compound	system	theory	remark	result
Re segregated to the coincidence interface between Mo(110) and Ti(0001)	Γ = 1/1.05 atoms/nm², 15:14 interface supercell, twisted by 0.4°, Ti lattice strained 1.4% and -0.6%	RPBE	the same calculation in r2SCAN missed its lab check; an idealized interface, with no sites tried inside the Ti; the partner has distorted; a lower, rearranged form isn't counted; may depend strongly on the coverage; the host has moments that may be an artifact	Rice-Wang embrittlement energy per solute atom, signed negative for embrittlers and positive for cohesion enhancers, solute ending up on the Ti fracture surface 1.80 eV
Zr substituting for Hf at the (100) twin boundary in monoclinic HfO2	charge 0, one solute atom per 1.10 nm²	DD-PBE0	not checked against measurements	Rice-Wang embrittlement energy per solute atom, signed negative for embrittlers and positive for cohesion enhancers, solute at its lowest-energy site on either fracture surface -0.16 eV
N at the Σ7 (321)[-111] symmetric tilt grain boundary in bcc W	solute concentration at the boundary of 1 atom/0.94 nm²	PBEsol	only its sign in r2SCAN was checked against measurements	Rice-Wang embrittlement energy per solute atom, signed negative for embrittlers and positive for cohesion enhancers, solute at its lowest-energy site on either fracture surface -1.02 eV
Ge-doped (11-23)[1-100] symmetric tilt GB in hcp Ru	solute concentration at the boundary of 1 atom/0.83 nm²	RPBE	only its sign in r2SCAN was checked against measurements	Rice-Wang embrittlement energy per solute atom, signed negative for embrittlers and positive for cohesion enhancers, solute at its lowest-energy site on either fracture surface -1.30 eV
Ti on an Al site at the Σ7 (321)[-111] symmetric tilt grain boundary of CsCl-structured NiAl	solute concentration at the boundary of 1 atom/0.92 nm²	r²SCAN	not checked against measurements	Rice-Wang change in work of separation per solute atom, solute left in its as-cleaved position (negative if embrittling) 0.30 eV; ΔW_sep per unit area, no solute redistribution after cleavage 0.05 J m⁻²; E_seg^FS (substitutional in bulk NiAl → as-cleaved surface site, negative = bound) -0.05 eV
substitution of Si by Mg at the coincidence interface formed by the Si-terminated (111) surface of CoSi2 and the N-terminated (0001) surface of WC-type TaN	interfacial solute density of one atom per 0.86 nm², 7:12 surface cells in coincidence at 10.9°, TaN side strained by -2.2% and -2.2%	PBEsol	the same calculation in r2SCAN missed its lab check; an idealized interface, with no sites tried inside the TaN; a lower structure may exist; the clean interface may be only metastable; the conductor would break within itself first; the fracture surfaces are metastable	free-surface minus interface segregation energy per solute atom (Rice-Wang, negative = embrittling), with the solute on the TaN fracture surface -1.17 eV
interstitial H at the coincidence interface of tetragonal MoSi2(110) with β-Si3N4(0001)	one solute atom per 0.53 nm², matched at 3:1 surface cells, rotated by 29.9°, Si3N4 strained by 3.1% and 2.8%	RPBE	the same calculation in r2SCAN missed its lab check; an idealized interface, with no sites tried inside the Si3N4; the fracture surfaces are metastable; holds only for this coverage, as the guest rebuilds the face; includes a transfer of charge that parted faces wouldn't have	free-surface minus interface segregation energy per solute atom (Rice-Wang, negative = embrittling), with the solute on the Si3N4 fracture surface -0.65 eV
Sb substituting for Si at the metastable coincidence interface between tetragonal MoSi2(110) and O-terminated α-quartz SiO2(0001)	interfacial solute density of one atom per 1.59 nm², 9:7 surface cells in coincidence at 19°, SiO2 side strained by 4.4% and 4%	PBEsol	the same calculation in r2SCAN missed its lab check; an idealized interface, with no sites tried inside the SiO2; the partner has distorted; the clean interface may be only metastable; the conductor would break within itself first; the fracture surfaces are metastable; the bare oxygen-rich face may have a lower form	free-surface minus interface segregation energy per solute atom (Rice-Wang, negative = embrittling), with the solute on the MoSi2 fracture surface -1.53 eV
Ge at the Mo(110)/TiN(111) coincidence interface with Ti-terminated TiN	interfacial solute density of one atom per 0.98 nm², 14:13 surface cells in coincidence at 0.8°, TiN side strained by 0.2% and -2.7%	r²SCAN	this method missed its lab check; an idealized interface, with no sites tried inside the TiN	free-surface minus interface segregation energy per solute atom (Rice-Wang, negative = embrittling), with the solute on the TiN fracture surface -0.25 eV; change in work of separation per unit area, solute on the TiN fracture surface -0.04 J m⁻²
tungsten impurity at the CSL Σ3 (111)[1-10] symmetric tilt boundary in face-centred cubic iridium	solute concentration at the boundary of 1 atom/0.77 nm²	r²SCAN	only its sign was checked against measurements	Rice-Wang embrittlement energy per solute atom, signed negative for embrittlers and positive for cohesion enhancers, solute at its lowest-energy site on either fracture surface -0.28 eV; ΔW_sep per unit area with the solute on its preferred fracture surface, at the most stable site -0.06 J m⁻²
rhenium at the Σ5 (210)[001] symmetric tilt grain boundary in fcc copper	solute concentration at the boundary of 1 atom/0.86 nm²	r²SCAN	only its sign was checked against measurements	Rice-Wang change in work of separation per solute atom, solute left in its as-cleaved position (negative if embrittling) 1.36 eV; ΔW_sep per unit area, no solute redistribution after cleavage 0.25 J m⁻²
Sb segregated to the coincidence interface between Mo(110) and Ru(0001)	Γ = 1/1.05 atoms/nm², 15:16 interface supercell, twisted by 24.7°, Ru lattice strained 3% and 0.9%	RPBE	the same calculation in r2SCAN missed its lab check; an idealized interface, with no sites tried inside the Ru	Rice-Wang embrittlement energy per solute atom, signed negative for embrittlers and positive for cohesion enhancers, solute ending up on the Ru fracture surface -2.02 eV
Cr at the Σ19 (116)[1-10] symmetric tilt grain boundary in bcc Mo	one solute atom per 0.61 nm²	r²SCAN	only its sign was checked against measurements	Rice-Wang change in work of separation per solute atom, solute left in its as-cleaved position (negative if embrittling) 0.14 eV; ΔW_sep per unit area, no solute redistribution after cleavage 0.04 J m⁻²
Mn-for-Si substitutional defect at the coincidence heterointerface between C54 TiSi2(001) and N-terminated wurtzite AlN(000-1)	one solute atom per 0.79 nm², matched at 4:9 surface cells, rotated by 0.1°, AlN strained by 2.5% and 1.9%, with a the shortest axis and c the longest	RPBE	the same calculation in r2SCAN missed its lab check; an idealized interface, with no sites tried inside the AlN; the conductor would break within itself first; the fracture surfaces are metastable	free-surface minus interface segregation energy per solute atom (Rice-Wang, negative = embrittling), with the solute on the TiSi2 fracture surface 0.23 eV
V at the coincidence interface of Ru(0001) with β-Si3N4(0001)	one solute atom per 1.58 nm², matched at 25:3 surface cells, rotated by 30°, Si3N4 strained by 2.6% and 2.6%	r²SCAN	this method missed its lab check; an idealized interface, with no sites tried inside the Si3N4; the fracture surfaces are metastable; includes a transfer of charge that parted faces wouldn't have	free-surface minus interface segregation energy per solute atom (Rice-Wang, negative = embrittling), with the solute on the Si3N4 fracture surface 0.27 eV; change in work of separation per unit area, solute on the Si3N4 fracture surface 0.03 J m⁻²
Pd at the Rh/β-Si3N4 coincidence phase boundary, (111) plane of Rh against (0001) plane of β-Si3N4	interfacial solute density of one atom per 1.56 nm², 25:3 surface cells in coincidence at 30°, Si3N4 side strained by 2% and 2%	PBEsol	the same calculation in r2SCAN missed its lab check; an idealized interface, with no sites tried inside the Si3N4; the fracture surfaces are metastable; includes a transfer of charge that parted faces wouldn't have	free-surface minus interface segregation energy per solute atom (Rice-Wang, negative = embrittling), with the solute on the Si3N4 fracture surface 0.35 eV
P on a Ru site at the Σ7 (321)[-111] symmetric tilt grain boundary of CsCl-structured RuAl	solute concentration at the boundary of 1 atom/1.00 nm²	r²SCAN	not checked against measurements; the host has moments that may be an artifact	Rice-Wang embrittlement energy per solute atom, signed negative for embrittlers and positive for cohesion enhancers, solute at its lowest-energy site on either fracture surface -1.58 eV; ΔW_sep per unit area with the solute on its preferred fracture surface, at the most stable site -0.25 J m⁻²; E_seg^FS (substitutional in bulk RuAl → lowest-energy site on either fracture surface, negative = bound) -2.94 eV
Cl substituting for Al at the coincidence θ-CuAl$_{2}$–TaN interface (Al-terminated CuAl$_{2}$(001), N-terminated WC-type TaN(0001))	one impurity atom per 1.08 nm², near-coincidence match of 3:15 surface cells, in-plane rotation 15°, misfit accommodated by straining TaN 0.1% and -3.7%	RPBE	the same calculation in r2SCAN missed its lab check; an idealized interface, with no sites tried inside the TaN; may depend strongly on the coverage; a lower, rearranged form isn't counted; the conductor would break within itself first; the fracture surfaces are metastable	free-surface minus interface segregation energy per solute atom (Rice-Wang, negative = embrittling), with the solute on the CuAl2 fracture surface -1.91 eV
interstitial Al at the Σ5 (310)[001] symmetric tilt grain boundary in rock-salt TiN	solute concentration at the boundary of 1 atom/0.57 nm²	r²SCAN	not checked against measurements	Rice-Wang embrittlement energy per solute atom, signed negative for embrittlers and positive for cohesion enhancers, solute at its lowest-energy site on either fracture surface -1.86 eV; ΔW_sep per unit area with the solute on its preferred fracture surface, at the most stable site -0.53 J m⁻²; energy to transfer the solute from an interstitial site in bulk TiN to its most stable site on either fracture surface -8.47 eV
Re at the coincidence interface of Mo(110) with two sheets of graphene	one solute atom per 1.12 nm², matched at 16:22 surface cells, rotated by 6.2°, graphene strained by -0.1% and -2.6%	RPBE+D4	the same calculation in r2SCAN missed its lab check; an idealized interface, with no sites tried inside the graphene; its dispersion energy is unsure; its electronic state is unsure	Rice-Wang embrittlement energy per solute atom, signed negative for embrittlers and positive for cohesion enhancers, solute ending up on the Mo fracture surface 0.09 eV
Mo(110)/BCC Ta(110) coincidence interface doped with Mg	Γ = 1/0.63 atoms/nm², 9:8 interface supercell, twisted by 19.5°, Ta lattice strained 1.1% and 1.1%	PBEsol	the same calculation in r2SCAN missed its lab check; an idealized interface, with no sites tried inside the Ta; an atom of the conductor has entered the other material	Rice-Wang embrittlement energy per solute atom, signed negative for embrittlers and positive for cohesion enhancers, solute ending up on the Mo fracture surface -2.60 eV
Mn_Si at the CoSi2(111)/Ru(0001) coincidence interface (Si-terminated CoSi2)	Γ = 1/0.86 atoms/nm², 7:13 interface supercell, twisted by 5.2°, Ru lattice strained 2% and 2%	PBEsol	the same calculation in r2SCAN missed its lab check; an idealized interface, with no sites tried inside the Ru; the conductor would break within itself first	Rice-Wang embrittlement energy per solute atom, signed negative for embrittlers and positive for cohesion enhancers, solute ending up on the Ru fracture surface 2.04 eV
interstitial F at the metastable form of the coincidence interface of Si-terminated NiSi2(111) with N-terminated TiN(111)	interfacial solute density of one atom per 0.88 nm², 7:12 surface cells in coincidence at 10.9°, TiN side strained by -2.8% and -2.8%	r²SCAN	this method missed its lab check; an idealized interface, with no sites tried inside the TiN; the clean interface may be only metastable; the fracture surfaces are metastable; the conductor would break within itself first	free-surface minus interface segregation energy per solute atom (Rice-Wang, negative = embrittling), with the solute on the NiSi2 fracture surface -2.35 eV; change in work of separation per unit area, solute on the NiSi2 fracture surface -0.43 J m⁻²
P segregated to the coincidence interface between Ru(0001) and N-terminated TaN(0001) in the WC structure	interfacial solute density of one atom per 1.01 nm², 16:13 surface cells in coincidence at 13.9°, TaN side strained by 2.2% and 2.2%	RPBE	the same calculation in r2SCAN missed its lab check; an idealized interface, with no sites tried inside the TaN; the fracture surfaces are metastable	Rice-Wang embrittlement energy per solute atom, signed negative for embrittlers and positive for cohesion enhancers, solute ending up on the Ru fracture surface -1.40 eV